compound, case, method, remark, initial-state chemical shift of the Ga 1s binding energy from its mean in the defect-free film [eV], initial-state Ga 1s core-level binding energy shift relative to the same atom in the defect-free structure [eV]
low-density amorphous InGaZnO₄ (5.53 g/cm³), "Ga atom (with a share of the trapped electrons; neighbours O at 1.92, 1.92 and 1.96 Å; nearest metal Zn at 2.51 Å; 1.74 Å from the defect) at an O vacancy (charge 0; the missing O was bonded to 1 In, 2 Ga and 1 Zn; nearest metals Zn at 1.5 Å, Ga at 1.7 Å, Ga at 2.3 Å, In at 2.4 Å and Ga at 3.7 Å)", DFT-r2SCAN, not checked against measurements; a learned potential made the glass; with the core hole its sign may differ, 0.32, -0.06
amorphous-phase Ga₂O₃, "Ga atom (bonded to 6 O; to 5 O without the defect; 3.98 Å from the defect) at an O vacancy (charge +2; the missing O was bonded to 3 Ga; nearest metals Ga at 2.1 Å, Ga at 2.4 Å, Ga at 3.0 Å, Ga at 3.2 Å and Ga at 3.5 Å)", DFT-r2SCAN, "not checked against measurements; a learned potential made the glass; the structure isn't a minimum in HSE06; includes a lasting rearrangement of the glass; without the cell's charged background, about 0.2 eV higher per unit of positive charge; with the core hole its sign may differ", 0.17, 0.28
amorphous oxide of In and Ga in the atomic ratio 1:1, "Ga atom (neighbours O at 1.90, 1.96, 1.99 and 2.17 Å; H at 1.67 Å; nearest metal Ga at 3.05 Å; 1.67 Å from the defect) at an O vacancy holding one H (charge +1; as H on metal; the missing O was bonded to 1 In and 2 Ga; nearest metals Ga at 1.8 Å, Ga at 2.2 Å, In at 2.5 Å, Ga at 2.8 Å and In at 3.6 Å)", DFT-r2SCAN, "not checked against measurements; a learned potential made the glass; without the cell's charged background, about 0.2 eV higher per unit of positive charge; with the core hole its sign may differ", 0.26, 0.19
amorphous indium gallium zinc oxide with an atomic ratio of In:Ga:Zn = 1:2:1, "Ga atom (bonded to 4 O; 3.14 Å from the defect) at an O vacancy holding one H (charge -1; as H on metal; the missing O was bonded to 1 In, 2 Ga and 1 Zn; nearest metals Zn at 1.8 Å, In at 2.2 Å, Ga at 2.4 Å, Ga at 3.1 Å and Zn at 3.4 Å)", DFT-r2SCAN, "not checked against measurements; a learned potential made the glass; it may ionize in a larger cell; metals trap two of the electrons, and in HSE06 such forms are almost never as stable as charge +1; without the cell's charged background, about 0.2 eV higher per unit of positive charge; with the core hole its sign may differ", -0.14, 0.04
amorphous In-Ga-Zn oxide (In:Ga:Zn = 1:3:2), "Ga atom (neighbours O at 1.81, 1.82, 1.87 and 1.91 Å; nearest metal Zn at 3.08 Å; 2.39 Å from the defect) at interstitial H (charge +1; as a hydroxyl; nearest metals Ga at 2.4 Å, Zn at 2.5 Å, Ga at 2.9 Å, In at 3.0 Å and In at 3.0 Å)", DFT-r2SCAN, "not checked against measurements; a learned potential made the glass; without the cell's charged background, about 0.2 eV higher per unit of positive charge; with the core hole its sign may differ", 0.46, 0.71
amorphous oxide of In and Ga in the atomic ratio 1:5, "Ga atom (bonded to 4 O; 3.40 Å from the defect) at an O vacancy (charge 0; the missing O was bonded to 1 In and 2 Ga; nearest metals In at 1.5 Å, Ga at 1.8 Å, Ga at 2.5 Å, Ga at 3.4 Å and Ga at 3.7 Å)", DFT-r2SCAN, not checked against measurements; a learned potential made the glass; with the core hole its sign may differ, 0.10, 0.02